Calculated properties

According to r2SCAN, interstitial Hf near the interface of monoclinic HfO2(001) on amorphous SiO2 (1.1 Å into the amorphous SiO2 from interface 2, bonded to 5 O at charge +4, bonded to 6 O at charge -2, Fermi level at the VBM of monoclinic HfO2, against hcp Hf) (remark: one site in one model; includes a wider rearrangement of the stack; the defect moves or rebonds away from this site; not checked against measurements) has a defect formation energy in charge state +3 of -8.92 eV, a defect formation energy in charge state +2 of -7.15 eV, a defect formation energy in charge state +1 of -3.43 eV, a defect formation energy in charge state 0 of -0.48 eV, a defect formation energy in charge state -1 of 4.44 eV and a defect formation energy in charge state -2 of 9.14 eV.
At the scalar-relativistic LDA level, a neutral Al atom interacting with a neutral Sb atom in vacuum (lowest electronic state found, head-on collision, by centre-of-mass energy) (remark: not checked against measurements) shows a r_min at 1 eV of 1.842 angstrom, a r_min at 3 eV of 1.745 angstrom, a r_min at 10 eV of 1.553 angstrom, a r_min at 30 eV of 1.303 angstrom, a r_min at 100 eV of 1.014 angstrom and a r_min at 300 eV of 0.783 angstrom.
According to PBEsol ΔSCF on r²SCAN+rVV10 geometries, a Cl atom (in Cl4Si2; bonded to Si, and to Ru of the surface; Cl-Si 2.13 Å, Cl-surface Ru 2.55 Å) of reacted Si2Cl6 (split into Cl4Si2 (on O and Ru) and 2 × Cl (on Ru)) on Ru(0001), with a quarter layer of O in hcp hollows (2×2) (coverage 0.99 per nm²) (remark: its lab check passed, but had no case like this; other products may be lower) has a Cl 2p3/2 BE (vs. EF, one-point calibration to experiment) of 199.50 eV.
According to one-shot HSE06 on r²SCAN+rVV10 orbitals and geometries, an unsupported 8-cation-layer (011) slab cleaved from ferroelectric o-ZrO2 (Pca21) (polar axis c, at -1.5% biaxial strain, bare, faces named by its polarization as cut) (remark: not checked against measurements; the film left that phase as it relaxed, and what it became depends on the search; the k-mesh can miss a band edge) has a surface ionization energy at the positive end of the polarization of 6.84 eV, an ionisation energy at the polarisation's negative face of 6.84 eV, an E_vac − E_CBM at the positive polar face of 1.63 eV, an electron affinity (EA) on the face with negative polarisation charge of 1.63 eV and a calculated bandgap energy (counting any surface states) of 5.21 eV.